- Ge5Si (Imm2), +0.75% biaxial strain in the (001) plane: optB86b-vdW strain energy 0.916 meV/atom, average in-plane stress (tensile positive) 0.837 GPa
- AlSn (P-6m2), uniaxial [0001] strain of -1.5%: r²SCAN (remark: doubtful) strain energy 1.858 meV/atom
- HgIn (R-3m), (0001) in-plane biaxial strain of +2.4%, no out-of-plane cell relaxation: r²SCAN+SOC (remark: doubtful) strain energy 6.074 meV/atom
- Sc2InGaO6 (R3), +3% uniaxial strain along [1-100]: r²SCAN+D3(BJ) strain energy 6.732 meV/atom, stress along the uniaxial loading direction (positive for tension) 6.313 GPa
- Sn2GeSi (Pmm2), -1.5% uniaxial strain along [100]: SevenNet-0 (machine-learned potential) (remark: doubtful: it relaxed to a cell whose proportions differ from the given one's by over 8%) strain energy 0.426 meV/atom, stress along the uniaxial loading direction (positive for tension) -0.325 GPa
- CdSn3S4 (R-3m), uniaxial [0001] strain of -3%: GGA-PBE strain energy 3.794 meV/atom, stress along the uniaxial loading direction (positive for tension) -1.595 GPa
- CuPt-ordered In0.5Ga0.5As, +0.8% (0001) biaxial strain: GGA-PBEsol strain energy 1.168 meV/atom, average in-plane stress (tensile positive) 1.006 GPa
- Li2Zn3Te4 (P-43m), -0.8% biaxial strain in the (111) plane: GGA-PBEsol strain energy 0.806 meV/atom, average in-plane stress (tensile positive) -0.594 GPa
- LiGaMo2O8 (P-1), -1.2% (010) biaxial strain: GGA-PBEsol strain energy 1.024 meV/atom, average in-plane stress (tensile positive) -1.054 GPa
- Al3PAsSb (Cm), +1.5% (001) biaxial strain: SevenNet-l3i5 (machine-learned potential) strain energy 3.380 meV/atom, average in-plane stress (tensile positive) 1.447 GPa
- Sc3AlN4 (Cmmm), +2% uniaxial strain along [001]: CHGNet 0.3.0 (machine-learned potential) strain energy 2.481 meV/atom, stress along the uniaxial loading direction (positive for tension) 3.562 GPa
- ordered Hf0.4Ti0.6N (R-3m), uniaxially strained by +2% along [0001], zero transverse strain: PET-OMAD-S (machine-learned potential) strain energy 5.216 meV/atom, stress along the uniaxial loading direction (positive for tension) 8.132 GPa
- P4S5 (P21/m), uniaxially strained by +1.5% along [001], zero transverse strain: PET-OMAD-S+D3(BJ) (machine-learned potential) strain energy 0.568 meV/atom, stress along the uniaxial loading direction (positive for tension) 0.527 GPa
- TiGeO4 (Cmmm), +1% (010) biaxial strain: GGA-PBE strain energy 3.621 meV/atom, average in-plane stress (tensile positive) 5.524 GPa
- ordered Ge0.5Si0.5O2 (Cmmm), uniaxial [100] strain of +1%: rigid-ion Morse (force field) strain energy 0.944 meV/atom, stress along the uniaxial loading direction (positive for tension) 3.333 GPa
- K2Si4O9 (P-1), uniaxial [100] strain of -0.8%: MACE-MPA-0 (machine-learned potential) strain energy 0.185 meV/atom, stress along the uniaxial loading direction (positive for tension) -0.457 GPa
- Sc2InN3 (P-3m1), +1% (0001) biaxial strain: CHGNet 0.3.0 (machine-learned potential) strain energy 1.905 meV/atom, average in-plane stress (tensile positive) 2.548 GPa
- L10 NiFe (P4/mmm), +1% (001) biaxial strain: EAM (force field) strain energy 0.981 meV/atom, average in-plane stress (tensile positive) 1.452 GPa
- FeRuCo3Ni3 (P-4m2), uniaxial [100] strain of +1%: MACE-MPA-0 (machine-learned potential) strain energy 0.611 meV/atom, stress along the uniaxial loading direction (positive for tension) 1.736 GPa
- PtSi4 (P4/nbm), -1.5% uniaxial strain along [100]: MACE-MPA-0 (machine-learned potential) strain energy 1.571 meV/atom, stress along the uniaxial loading direction (positive for tension) -2.149 GPa
- GeSi2O6 (C2), -3% (001) biaxial strain: rigid-ion Morse (force field) strain energy 6.098 meV/atom, average in-plane stress (tensile positive) -2.511 GPa
- PbV2O6 (Pnma), shear strain of +1.2% between the [001] and [010] directions: PET-OMat-S (machine-learned potential) strain energy 0.244 meV/atom, τ 0.499 GPa
- SrTi2B2O7 (R32), +3% uniaxial strain along [11-20]: PET-OMat-S (machine-learned potential) strain energy 2.409 meV/atom, stress along the uniaxial loading direction (positive for tension) 1.698 GPa
- 2H-SiC, -1% (11-20) biaxial strain: GFN1-xTB (tight binding) strain energy 3.296 meV/atom, average in-plane stress (tensile positive) -4.714 GPa